Within HSE06 hybrid DFT, V_Te⁰ (next to 3 Bi) in a sheet of Bi3SbSe3Te3 (periodic cell with 20 atoms) (remark: doubtful) is found to have an ionization potential of 5.00 eV.
ZnCd2MgS4 in Pm (-1.2% biaxial strain in the (001) plane ({10-10} of the parent hexagonal lattice)) was studied in r2SCAN meta-GGA, where its theoretical widest gap near the Fermi level equals 2.192 eV and its theoretical gap between filled and empty levels equals 2.192 eV.
a GaInSc2N4(1 1 0) slab in P4/mmm (slab thickness = 9.0 Å) was studied in DFT (PBEsol), where its theoretical band gap equals 0.26 eV.
Within MACE-MPA-0 (machine-learned potential), V_Si⁰ in NiTaSi in F-43m (24-atom simulation cell, with respect to the elemental phases) is found to have a formation energy of 3.43 eV.
Within DFT (PBEsol), Zn3CdSe2Te2 in Cmm2 is found to have a hole mass (harmonic mean over directions) of 0.157 m_e.
Within DFT (PBE), the (11-20) surface of ZrWC2 in P-6m2 (9.3 Å film) (remark: doubtful: it includes the strain energy of another functional's geometry) is found to have a surface energy of 3.23 J/m2.
Within DFT (PBE), a neutral B interstitial in NaPt3B in P6/mmm (30-atom cell) is found to have a density of states within about 0.4 eV of the Fermi level of 0.254 states/eV per atom.
Within r2SCAN meta-GGA, Si3C in R3m is found to have a density of states within about 0.2 eV of the Fermi level of 0.156 states/eV per atom and a mean Fermi velocity of 6.329 10⁵ m/s.